Calculated properties

At the PET-OMAD-S (machine-learned potential) level, CSi5Sn4 (R3m) ((11-20) plane strained biaxially by -0.5%) shows a mean atomic volume of 23.0 Å^3/atom.
At the HSEsol level, PuIn2 (Cmmm) (remark: not the ground state) shows a magnetic moment per atom of 0.00 μB/atom.
According to GAM, AlAu4GaLa2Zn2 (C222) (remark: doubtful: the k-mesh, or the interpolation on it, may be too coarse) has a density of states within about 0.2 eV of the Fermi energy of 0.721 states/eV per atom.
According to hybrid DFT (HSE06), Ba2MnSe4 (Fmmm) (-3% [100] uniaxial strain) (remark: not the ground state) has a largest local magnetic moment (spin contribution) of 3.811 μB.